First-principles data

At the r2SCAN level, BiRh$_3$ [Pm-3m] shows a Rh–Bi nearest-neighbor distance of 2.83 angstrom and a shortest Rh–Rh distance of 2.83 angstrom.
At the r2SCAN level, RhPd$_3$O$_6$ [Cmmm] shows a Pd–O nearest-neighbor distance of 1.96 angstrom and a Rh–O nearest-neighbor distance of 2.05 angstrom.
According to r2SCAN+rVV10, In$_4$Sb$_3$Se [I-42m] has an In–Se nearest-neighbor distance of 2.77 angstrom and an In–Sb nearest-neighbor distance of 2.84 angstrom.
At the r2SCAN level, Sn$_4$Au$_3$ScSr$_2$ [P-4m2] shows an Au–Sn nearest-neighbor distance of 2.71 angstrom, a Sc–Sn nearest-neighbor distance of 2.87 angstrom and a Sr–Au nearest-neighbor distance of 3.48 angstrom.
At the r2SCAN level, RbTl(SO4)2 [R32] shows a S–O nearest-neighbor distance of 1.45 angstrom, a Tl–O nearest-neighbor distance of 2.25 angstrom and a Rb–O nearest-neighbor distance of 2.98 angstrom.
According to r2SCAN, Bi$_3$Zr$_5$N [P6$_3$/mcm] has a Zr–N nearest-neighbor distance of 2.34 angstrom, a shortest Zr–Zr distance of 2.97 angstrom and a Zr–Bi nearest-neighbor distance of 2.99 angstrom.
At the r2SCAN level, Ga$_3$PdY [Pnma] shows a Pd–Ga nearest-neighbor distance of 2.47 angstrom and an Y–Ga nearest-neighbor distance of 2.98 angstrom.
According to r2SCAN+rVV10, C$_{12}$H$_{15}$N$_3$O$_4$ [P1] has a H–O nearest-neighbor distance of 0.98 angstrom, a H–N nearest-neighbor distance of 1.01 angstrom, a C–H nearest-neighbor distance of 1.08 angstrom, a shortest C–C distance of 1.21 angstrom, a C–O nearest-neighbor distance of 1.24 angstrom and a C–N nearest-neighbor distance of 1.32 angstrom.
According to r2SCAN, InAg$_2$CaS$_4$ [I-42m] has an In–S nearest-neighbor distance of 2.49 angstrom, an Ag–S nearest-neighbor distance of 2.53 angstrom and a Ca–S nearest-neighbor distance of 2.87 angstrom.
According to r2SCAN+U, Ni$_3$TlRb$_2$F$_{12}$ [R-3m] has a Ni–F nearest-neighbor distance of 1.91 angstrom, a Tl–F nearest-neighbor distance of 2.18 angstrom and a Rb–F nearest-neighbor distance of 3.05 angstrom.
At the r2SCAN level, InRhTb [P-62m] shows a Rh–In nearest-neighbor distance of 2.74 angstrom and a Tb–Rh nearest-neighbor distance of 3.00 angstrom.
At the r2SCAN level, Y3FeB7 [Cmcm] shows a shortest B–B distance of 1.70 angstrom, a Fe–B nearest-neighbor distance of 2.26 angstrom and an Y–B nearest-neighbor distance of 2.61 angstrom.
At the r2SCAN level, antiperovskite AlEr$_3$C shows an Er–C nearest-neighbor distance of 2.40 angstrom and an Er–Al nearest-neighbor distance of 3.40 angstrom.
According to r2SCAN, KLuMo2O8 [Pbcn] has a Mo–O nearest-neighbor distance of 1.72 angstrom, a Lu–O nearest-neighbor distance of 2.24 angstrom and a K–O nearest-neighbor distance of 2.71 angstrom.
At the r2SCAN level, NbMnB4 [Pbam] shows a shortest B–B distance of 1.66 angstrom, a Mn–B nearest-neighbor distance of 2.14 angstrom and a Nb–B nearest-neighbor distance of 2.43 angstrom.
According to r2SCAN, Zn$_3$Rh$_4$Ti$_2$ [P-3m1] has a Ti–Rh nearest-neighbor distance of 2.59 angstrom, a Rh–Zn nearest-neighbor distance of 2.60 angstrom and a shortest Zn–Zn distance of 2.62 angstrom.
At the r2SCAN level, SrNiGe2 [R-3m] shows a Ni–Ge nearest-neighbor distance of 2.44 angstrom and a Sr–Ge nearest-neighbor distance of 3.16 angstrom.
At the r2SCAN+rVV10 level, CaSrCs$_2$Br$_6$ [Fm-3m] shows a Ca–Br nearest-neighbor distance of 2.83 angstrom, a Sr–Br nearest-neighbor distance of 2.95 angstrom and a Cs–Br nearest-neighbor distance of 4.09 angstrom.
According to r2SCAN, Zn$_6$Pt$_5$Ni [P2/m] has a Ni–Zn nearest-neighbor distance of 2.60 angstrom and a Pt–Zn nearest-neighbor distance of 2.60 angstrom.
At the r2SCAN level, ZnMoNbHf [P4mm] shows a Nb–Mo nearest-neighbor distance of 2.75 angstrom, a Nb–Zn nearest-neighbor distance of 2.81 angstrom and a Hf–Mo nearest-neighbor distance of 2.86 angstrom.
According to r2SCAN, Ga$_2$ZnNi [Cmcm] has a Ni–Ga nearest-neighbor distance of 2.45 angstrom and a Ni–Zn nearest-neighbor distance of 2.52 angstrom.
According to r2SCAN, AgLaOS [P4bm] has a La–O nearest-neighbor distance of 2.36 angstrom and an Ag–S nearest-neighbor distance of 2.51 angstrom.
At the r2SCAN level, Ga$_2$InMg [P4/mmm] shows an In–Ga nearest-neighbor distance of 3.03 angstrom and a Mg–Ga nearest-neighbor distance of 3.03 angstrom.
At the r2SCAN level, Al$_4$Au$_3$RhY$_2$ [P-4m2] shows an Au–Al nearest-neighbor distance of 2.48 angstrom, a Rh–Al nearest-neighbor distance of 2.50 angstrom and an Y–Au nearest-neighbor distance of 3.21 angstrom.
According to r2SCAN, NaTl$_3$Nb$_4$O$_{17}$P$_2$ [Ama2] has a P–O nearest-neighbor distance of 1.51 angstrom, a Nb–O nearest-neighbor distance of 1.87 angstrom, a Na–O nearest-neighbor distance of 2.42 angstrom and a Tl–O nearest-neighbor distance of 2.67 angstrom.
At the r2SCAN+rVV10 level, Au$_2$I$_6$Br [P-1] shows an Au–I nearest-neighbor distance of 2.65 angstrom and an I–Br nearest-neighbor distance of 2.75 angstrom.
According to r2SCAN+rVV10, AuCs$_4$IBr$_2$ [P2/m] has a Cs–Br nearest-neighbor distance of 3.58 angstrom, a Cs–Au nearest-neighbor distance of 3.66 angstrom and a Cs–I nearest-neighbor distance of 3.75 angstrom.
At the r2SCAN+rVV10 level, C$_{12}$H$_{16}$Cl$_2$N$_4$Ni [P2$_1$/c] shows a N–H nearest-neighbor distance of 1.02 angstrom, a H–C nearest-neighbor distance of 1.08 angstrom, a shortest C–C distance of 1.39 angstrom, a N–Ni nearest-neighbor distance of 2.08 angstrom and a H–Cl nearest-neighbor distance of 2.22 angstrom.
At the r2SCAN+U level, monoclinic Co$_2$Na$_2$TeO$_6$ shows a Te–O nearest-neighbor distance of 1.94 angstrom, a Co–O nearest-neighbor distance of 2.10 angstrom and a Na–O nearest-neighbor distance of 2.40 angstrom.
According to r2SCAN, LaAsP [P2$_1$/c] has an As–P nearest-neighbor distance of 2.34 angstrom and a La–P nearest-neighbor distance of 3.01 angstrom.
According to r2SCAN, W$_2$InNaO$_8$ [P2/c] has a W–O nearest-neighbor distance of 1.73 angstrom, an In–O nearest-neighbor distance of 2.09 angstrom and a Na–O nearest-neighbor distance of 2.33 angstrom.
According to r2SCAN+rVV10, In2GaBi [P21/m] has an In–Ga nearest-neighbor distance of 2.78 angstrom and a Ga–Bi nearest-neighbor distance of 2.86 angstrom.